| compound | symmetry | method | remark | result |
|---|---|---|---|---|
| TaN (tantalum mononitride) | Fm-3m | PBEsol on rescaled r2SCAN geometries | not checked against measurements | area-normalized bulk ballistic conductance G<sub>bal</sub>/A along [111] at room temperature 1.71 ×10¹⁵ S/m² |
| Ta<sub>2</sub>N (ditantalum nitride) | P-3m1 | PBEsol + non-self-consistent spin-orbit coupling on rescaled r2SCAN geometries | not checked against measurements | area-normalized bulk ballistic conductance G<sub>bal</sub>/A along [11-20] at room temperature 0.655 ×10¹⁵ S/m² |